First-principles data

intermetallic TaIrCo2 [P4/mmm], P = 10 GPa by PBEsol => density of electronic states g(E) within roughly 0.2 eV on either side of the Fermi level 0.777 states/eV per atom, Fermi velocity averaged over the Fermi surface 3.246 10⁵ m/s
ordered Ti0.5Zr0.5C [P4/mmm] by PBEsol => density of electronic states g(E) within roughly 0.2 eV on either side of the Fermi level 0.157 states/eV per atom, Fermi velocity averaged over the Fermi surface 4.976 10⁵ m/s
tin phosphide Sn2P [I41/amd], (001) plane strained biaxially by +2.25%, remaining dimensions unchanged by PBE => density of electronic states g(E) within roughly 0.2 eV on either side of the Fermi level 0.426 states/eV per atom, E_strained − E_unstrained 9.727 meV per atom, average in-plane stress (tensile positive) 2.620 GPa
Ti4PtSi3 [Pm], +3% uniaxial strain along [001] by PBE => density of electronic states g(E) within roughly 0.2 eV on either side of the Fermi level 0.823 states/eV per atom, E_strained − E_unstrained 4.642 meV per atom, uniaxial stress (tension positive) 3.226 GPa
intermetallic TbAg2Ga [Fm-3m] by PBE => density of electronic states g(E) within roughly 0.2 eV on either side of the Fermi level 0.327 states/eV per atom, Fermi velocity averaged over the Fermi surface 7.072 10⁵ m/s, spin polarisation near the Fermi level -17.25 %, max. atomic spin moment ms 6.085 μ_B
AlBP2 [P3m1] by optB88-vdW => density of electronic states g(E) within roughly 0.2 eV on either side of the Fermi level 0.296 states/eV per atom
lutetium zirconium telluride Lu3ZrTe4 [Pm-3m] by r2SCAN+rVV10 => density of electronic states g(E) within roughly 0.2 eV on either side of the Fermi level 0.779 states/eV per atom
Pt2Ni2GeSi3 [Pm], -1.5% uniaxial strain along [100] by WC => density of electronic states g(E) within roughly 0.2 eV on either side of the Fermi level 0.267 states/eV per atom